{"formula": "tetragonal In4GaP5", "sg": "#82", "xc": "HISS", "V/N [A^3/atom]": 24.1}
{"formula": "orthorhombic CO2", "sg": "#60", "case": "2 GPa", "xc": "DFT (LDA)", "electron band mass [m_0]": 0.75}
{"formula": "Al3PAs2", "sg": "P-3m1", "xc": "PET-OMat-S (machine-learned potential)", "V/N [A^3/atom]": 17.8}
{"formula": "rhombohedral Sc4IrAu2Zn", "sg": "#166", "xc": "r2SCAN+SOC", "DOS near EF (about ±0.2 eV) [states/eV per atom]": 0.633}